Simulation summary

layered hexagonal phase of AlN with an iron cation fraction of 4.17%, constrained to stay flat, stress-free, one quasi-random Al46Fe2N48 cell | DFT (PBEsol) (remark: not checked against measurements) | cell length a 3.305 Å | unit-cell edge c 4.155 Å
(NH2 + H)/Si(100)-(2×1) (one pair per dimer, all NH2 on one side of the row), C atom (bonded to 3 H and Al; one of 2 alike) of intact adsorbed AlMe2(OiPr), coverage 0.85 per nm² | r2SCAN ΔSCF on r2SCAN+rVV10 geometries (remark: not checked against measurements) | C 1s CLS (reference: C bonded to 3 H and Al in AlMe2(OiPr) gas) -2.23 eV | initial-state part of the C 1s shift (relative to C bonded to 3 H and Al in gaseous AlMe2(OiPr)) -1.12 eV | C 1s CLS, final-state part, vs. C bonded to 3 H and Al in AlMe2(OiPr)(g) -1.11 eV
4H-SiC, pair made of substitutional phosphorus on the silicon site and substitutional magnesium on the silicon site, 4H polytype, charge 0, spin 1/2, on the quasi-cubic site of Si and the quasi-cubic site of Si, about C1 symmetry, nucleus: C with 4 Si at 1.88 to 1.90 Å, 2.87 Å from the atom with the most spin | r2SCAN on HSE06 geometries | Voronoi atomic spin population ρ 0.058 electrons
Mo3Si (Pm-3n), Bi on Si's site, rich limits set by the pure elements or spontaneous vacancies, ignoring other compounds | RPBE on r2SCAN geometries (remark: not checked against measurements) | solution energy of Bi under Mo-rich conditions, relative to bulk Bi 2.55 eV | solution energy of Bi under Si-rich conditions, relative to bulk Bi 3.77 eV